DFT-r2SCAN gives tetragonal Ir₂Pt₆BeSi₃ (No. 115) a magnetic moment of 0.0 μ_B/atom.

DFT-r2SCAN gives trigonal Sc₅S₄Cl₂ (No. 156) a magnetic moment of 0.0 μ_B/atom.

DFT-r2SCAN gives hexagonal CaCu₂Ga (No. 194) a magnetic moment of 0.0 μ_B/atom.

DFT-r2SCAN gives orthorhombic RbAg₂TaTe₄ (No. 33) a magnetic moment of 0.0 μ_B/atom.